* Lu2Ir3Ga (R-3m): DFT-LDA mean density of states in a window of roughly ±0.2 eV centred on EF 0.558 states/eV per atom
* L12 HfPt3, -0.75% isotropic strain within the (001) plane: DFT-LDA mean density of states in a window of roughly ±0.2 eV centred on EF 0.080 states/eV per atom, strain-induced change in total energy 2.269 meV per atom, average of the two in-plane principal stresses (tension taken as positive) -3.213 GPa